Simulation summary

r2SCAN+rVV10 run on Si(100)-p(2×2) (clean, buckled dimers), band of the N-C stretch of CH2 bonded to C and N (mixed with the N-C stretch of CH3 bonded to N; the higher in wavenumber of 2 such; 2 modes per cell) at the reacting site after the step Hf(NEtMe)4 → Hf(NEtMe)3* + NEtMe*, 1.2 nm² cell (remark: the product may have lower forms) finished: intensity-weighted mean harmonic frequency = 1187 cm^-1, harmonic vibrational frequency upon H-to-D isotopic substitution = 1181 cm^-1
r2SCAN+rVV10 run on Ge(100)-(2×1), with one OH and one H on each dimer, and every OH on the same side of the row, band of the N-C stretch of CH3 bonded to N (mixed with the skeletal bend at Hf bonded to three N and O; N-C stretch of CH2 bonded to C and N; the higher in wavenumber of 2 such; 3 modes per cell) at the reacting site after the step O-H* + Hf(NEtMe)4 → O-Hf(NEtMe)3* + HNEtMe, 1.3 nm² cell (remark: the product may have lower forms) finished: intensity-weighted mean harmonic frequency = 1150 cm^-1
PBEsol at r2SCAN's lattice run on β-Si3N4, C_{Si} center, charge 0, Cs symmetry, local vibrational mode: the 2nd highest of 3, in a phonon gap (remark: its lab check passed, but had no case like this; may lie within the host's longitudinal optical band) finished: harm. freq. = 758 cm^-1
HSE06 at r2SCAN's lattice run on 4H-SiC [P63mc], P on Si's site next to interstitial O, 4H polytype, charge +1, C1 symmetry, local vibrational mode: the 2nd highest of 3 found about its light atoms, mostly of atoms other than the defect's O and P, in a phonon gap (remark: its lab check passed, but had no case like this; the defect has a further local mode, which wasn't calculated) finished: harm. freq. = 719 cm^-1
r2SCAN run on α-quartz SiO2, (B_{Si}–C_{Si}) defect complex, charge 0, C1 symmetry, local vibrational mode: the 4th highest of 6 (remark: its lab check passed, but had no case like this; may lie within the host's longitudinal optical band) finished: harm. freq. = 1269 cm^-1, harmonic wavenumber ν̃ with the defect's carbon-12 atom replaced by carbon-13 = 1247 cm^-1
PBEsol run on hydroxylated α-Al2O3(0001), with 15.3 bridging OH per nm², band of the bend of CH bonded to two C (mixed with the C-C stretch of CH bonded to two C; the highest in wavenumber of 7 such; one mode per cell) at the reacting site after the step O-H* + Hf(MeCp)2Me(OMe) → O-Hf(MeCp)2(OMe)* + CH4, 1.4 nm² cell (remark: such values missed their lab check in r2SCAN+rVV10; the product may have lower forms) finished: harm. freq. = 1379 cm^-1
rev-vdW-DF2 run on HfO2(-111) (monoclinic, hydroxylated, terminal OH 2.3/nm², bridging OH 2.3/nm²), band of the O-H stretch of hydrogen-bonded OH bonded to two Hf (one mode per cell) at the reacting site after the step O-H* + SiMe3(NMe2) → O-SiMe3* + HNMe2, 1.3 nm² cell (remark: such values missed their lab check in r2SCAN+rVV10; the product may have lower forms) finished: harm. freq. = 3081 cm^-1
PBEsol at r2SCAN's lattice run on hafnon (HfSiO4), (F_{O}–Ti_{Hf}) defect complex, charge +1, Cs symmetry, local vibrational mode: the only one, mainly a stretch of Si-F, in a phonon gap (remark: its lab check passed, but had no case like this) finished: harm. freq. = 724 cm^-1
PBEsol at r2SCAN's lattice run on rutile GeO2, (Si_{Ge}–V_{Ge}) defect complex, charge -4, C1 but nearly Cs symmetry, local vibrational mode: the only one, mostly of atoms other than the defect's Si (remark: its lab check passed, but had no case like this) finished: harm. freq. = 952 cm^-1
r2SCAN+rVV10 run on AlN(10-10) surface with each top-layer Al capped by one NH2 and each top-layer N by one H, band of the symmetric N-H stretch of weakly hydrogen-bonded NH2 bonded to Al (4 modes per cell) at the reacting site before the step N-H* + Hf(NMe2)4 → N-Hf(NMe2)3* + HNMe2, 0.9 nm² cell finished: intensity-weighted mean harmonic frequency = 3446 cm^-1, harmonic vibrational frequency upon H-to-D isotopic substitution = 2497 cm^-1